Computed values

* Sc2AgAu in Fm-3m: DFT (r2SCAN) density of states at the Fermi level 0.61 per eV per atom
* BaPdZnIn2 in P4/nmm: DFT (r2SCAN) 5s-projected electron count per In site in the occupied bands 1.4, mean energy of the filled indium 5s states measured from the Fermi level -5.40 eV, 5p-projected electron count per In site in the occupied bands 2.5, mean energy of the filled indium 5p states measured from the Fermi level -2.17 eV
* KGdTeSe in R3m: r²SCAN+rVV10 Te 5s-band center vs. VBM (occupied states) -9.93 eV, 5p-projected electron count per Te site in the occupied bands 4.8, Te 5p-band center vs. VBM (occupied states) -1.44 eV, 4p-projected electron count per Se site in the occupied bands 4.9, Se 4p-band center vs. VBM (occupied states) -2.12 eV
* Ti5TaPt2 in P-4m2: DFT (r2SCAN) calculated Eg^SOC 0.00 eV
* Co3Pt in Pmm2: DFT (r2SCAN) absolute local spin moment on Co including SOC 2.03 Bohr magnetons, absolute local spin moment on Pt including SOC 0.40 Bohr magnetons, total spin magnetization with SOC 6.04 μB per formula unit
* TlCd2NpO6 in R3: DFT (r2SCAN) 6s-projected electron count per Tl site in the occupied bands 1.8, Tl 6s-band center vs. VBM (occupied states) -2.87 eV, 6p-projected electron count per Tl site in the occupied bands 0.6, Tl 6p-band center vs. VBM (occupied states) -3.27 eV, 4d-projected electron count per Cd site in the occupied bands 9.9, Cd 4d-band center vs. VBM (occupied states) -7.18 eV
* Mg3In4Ga in C2/m: DFT (r2SCAN) interband contribution to ε2 at 3 eV 6.3, interband contribution to ε2 at 5 eV 1.4
* Li2FeScO4 in Imma: r²SCAN+U electron DOS mass mde 4.1 m₀, electron effective density of states (Nc) at 300 K 2.1e+20 cm^-3, E(next same-spin CB) − E(lowest CB) 0.13 eV, hole eff. mass 1.8 m₀, hole density-of-states effective mass 5.0 m₀, effective valence band density of states (300 K) 2.8e+20 cm^-3
* Tl3Mn2Cl7 in I4/mmm: r²SCAN+U+rVV10 Cl 3p-band center vs. VBM (occupied states) -2.12 eV
* MgTa2Ni9 in P4/mmm: DFT (r2SCAN) volume 12 Å^3/atom
* barium bismuth oxide in R-3: DFT (r2SCAN) CIE L* 44, redness (a*) -6, CIELAB b* 0.00, CIELAB chroma C* 6
* Rb4IrO5 in I4: DFT (r2SCAN) absolute local spin moment on Ir including SOC 0.97 Bohr magnetons, absolute local spin moment on O including SOC 0.23 Bohr magnetons